Crystal & Symmetry & Case & Method & Remark & Result \\
\hline
α-cristobalite SiO2(101) with 4.9 single silanols per nm² & - & reaction Sn-O-H* + ZnEt2 → Sn-O-ZnEt* + C2H6 (next cycle's ligand exchange; following O-H* + SnCl4 → O-SnCl3* + HCl and then O-SnCl3* + H2O → O-SnCl2(OH)* + HCl and then O-SnCl2(OH)* + H2O → O-SnCl(OH)2* + HCl and then O-SnCl(OH)2* + H2O → O-Sn(OH)3* + HCl; the grafted Sn is bonded to one O and one OH of the surface), 1.63 nm² cell & HSE06-D3(BJ)//r2SCAN+rVV10 & r2SCAN+rVV10 missed its lab check on barriers; the starting surface has a lower form & energy barrier relative to the adsorbed reactants 0.80 eV; relative energy of the TS (separated reactants = 0) -0.03 eV; activation barrier for the reverse reaction, starting from the adsorbed products 1.63 eV; overall barrier for reaction and desorption, taken as the largest uphill energy difference from any earlier to any later state 0.80 eV \\
polar orthorhombic (Pca21) Hf0.5Zr0.5O2 with Ce on 12.5% of the cation sites & - & clamped to the polar phase's (111) plane at +2% biaxial strain, in its own lowest orientation, one quasi-random Hf14Zr14Ce4O64 cell & DFT-LDA & not checked against measurements & smallest pseudocubic lattice constant 5.096 Å; intermediate edge length of the pseudocubic cell 5.111 Å; max(apc, bpc, cpc) 5.269 Å \\
amorphous Zr2Al2O7 network & - & one Kr atom, diffusion bottleneck in a single cell, its center 1.89 Å from the closest atom of the guest-free glass, closest contact d(Kr–O) = 2.47 Å & r2SCAN+rVV10 & not checked against measurements; a learned potential made the glass; bonds of the glass change; a lower path may be missing & energy barrier for permeation from the gas phase to the highest saddle point on the most favourable path through the glass 6.13 eV; bottleneck energy of the easiest diffusion path through the glass, relative to the most stable site 4.47 eV; ZPE-corrected minus uncorrected permeation barrier 0.02 eV \\
aminated m-HfO2(001) carrying 3.8 μ2-NH2 and 3.8 μ2-OH per nm² & - & gain peak (mostly the bend of NH bonded to two Hf and Si) in the infrared difference spectrum (after less before, reacting groups only, field normal to the surface, 20 cm-1 line width) of the step N-H* + SiMe3(NMe2) → N-SiMe3* + HNMe2, supercell cross-section 1.1 nm² & r2SCAN+rVV10 & such values missed their lab check in r2SCAN+rVV10; the product may have lower forms & harmonic frequency 1133 cm⁻¹ \\
borosilicate glass with four B to 15 Si (modelled as Si30B8O72) & - & reaction Si-O + NH3 → Si-NH2 + H-O of one molecule with one Si-O bond, at one 1.63 Å bond picked for a low transition state and for a low product, with the attacked Si bonded to 4 O, and the leaving O to 1 B and 1 Si at an angle of 137° to the bond & r2SCAN on r2SCAN+rVV10 geometries & not checked against measurements; the glass is a bond-switching model & pre-reactive complex energy relative to the separated reactants (free molecule and empty glass) -0.04 eV \\
Ti & P63/mmc & dissolved Hf & r²SCAN & this method missed its lab check on differences between solutes; this route is in doubt & equilibrium activation enthalpy of vacancy-assisted diffusion, with its most stable site as the zero of energy 2.74 eV \\
HCOOH* → CHOH* + O* on Ru(10-15) precovered with 5.9 C2H5/nm² & - & cell cross-section 1.35 nm^2 & RPBE//rev-vdW-DF2 & not checked against measurements; the layer rearranges into a higher form than its reference, and a lower one may exist; the layer rearranges into a lower form than its reference; the layer has a lower arrangement that the search missed; the search may have missed a lower arrangement of the layer & reaction energy E_rxn, non-interacting separate adsorbates -0.50 eV \\
cubic diamond (carbon) & - & Na in an interstitial position, in the q = -1 charge state & GGA-PBEsol & from a small supercell, whose images affect the defect strongly & distance from Na to each of its 6th through 7th closest C neighbors 1.90 Å; radial spring constant between sodium and the 6th to 7th closest carbon atoms 14.7 eV/Å²; distance from Na to each of its 8th through 9th closest C neighbors 1.93 Å; radial spring constant between sodium and the 8th to 9th closest carbon atoms 13.2 eV/Å² \\
gaseous Ti(OH)4 & - & name: tetrahydroxotitanium & binary-encounter-Bethe (BEB) theory on G0W0 levels//ωB97X-D3(BJ) & not checked against measurements & total electron-impact ionization cross section at the peak 11.9 Å²; electron energy at the ionization cross section maximum 92 eV \\
acid hydrolysis of the Si–N bond in the silicon nitride cluster model Si(NH2)2(OH)-NHSiH3 by H3O⁺ in aqueous solution & - & 2 additional explicit water molecules, 1 M etchant, associative pathway, not the lowest path found & LC-ωPBE-D3(BJ)/SMD//B3LYP-D4 & this method missed its lab check; the vibrations don't confirm a saddle; ωB97M-V's Si-N barriers are far below those from measured etch rates & overall free-energy barrier ΔG‡ (25 °C, largest climb from the reactants or any earlier minimum) 72.6 kJ mol⁻¹ \\
amorphous In-Ga-Zn-O (In:Ga:Zn = 1:1:2) & - & Zn atom (bonded to 4 O; 3.31 Å from the defect) at an O vacancy with one H 4.8 Å away (charge -1; as H on metal; the missing O was bonded to 1 In and 2 Zn; the metals nearest to the vacant site are In at 1.4 Å, Zn at 2.0 Å, Zn at 2.5 Å, Zn at 3.1 Å and Zn at 3.3 Å) & HSE06 on r2SCAN geometries & such values missed their lab check; a learned potential made the glass; metals trap two of the electrons, and in HSE06 such forms are almost never as stable as charge +1 & ⁶⁷Zn quadrupole coupling constant (C_Q) 33.0 MHz \\
amorphous In-Ga-Zn oxide (In:Ga:Zn = 1:4:1) & - & O atom (bonded to 1 In, 1 Ga and 1 Zn; to 1 In, 2 Ga and 1 Zn without the defect; 3.81 Å from the defect) at interstitial H (charge -1; as a hydroxyl; nearest metals Ga at 2.5 Å, Ga at 2.6 Å, In at 2.8 Å, Ga at 2.8 Å and Ga at 3.6 Å) & HSE06 on r2SCAN geometries & such values missed their lab check; a learned potential made the glass; metals trap two of the electrons, and in HSE06 such forms are almost never as stable as charge +1; the sign means little, as η is near 1 & ¹⁷O NMR quadrupolar coupling parameter C_Q -4.80 MHz \\
α-aluminium oxide & - & Al-site Hf neighboring Al-site C, charge +1, spin 1/2, about C3 symmetry, nucleus: O with 4 Al at 1.84 to 2.00 Å, 3.86 Å from the atom with the most spin, mean of 3 alike & HSE & this charge is never the stable one & local p-channel spin population (PAW-sphere projection) 0.003 electrons \\
perovskite (SrTiO3)_8 containing 6 Sr-site Ca and 6 Ti-site Zr & - & one special quasirandom structure, stress-free, space group P1 & DD-PBE0 on r2SCAN+rVV10 geometries & not checked against measurements & calculated E_gap 5.16 eV \\
clean m-ZrO2(-111) & - & surface Zr atom (bonded to 6 O, and to O of the adsorbate; 1.3 Å below the adsorbate-free surface's top heavy atom) beside intact adsorbed AlMe2(OiPr), surface concentration Γ = 0.75 nm⁻² & r2SCAN+rVV10 & - & shortest Zr–O bond 2.04 Å; max. Zr-O bond distance 2.29 Å; surface–adsorbate Zr–O bond length 2.18 Å \\
adsorbed Al(CH3)3 on the aluminum-terminated (110) surface of Al3Ta already bearing 8.6 CH3O per square nanometer & - & cell cross-section 1.4 nm^2 & optB88-vdW//rev-vdW-DF2 & the same calculation in rev-vdW-DF2 missed its lab check on clean surfaces; an adsorbed state may be short-lived; the layer has a lower arrangement that the search missed; it binds differently on the clean surface & change in adsorption energy relative to the clean surface (positive = weaker binding) 0.51 eV \\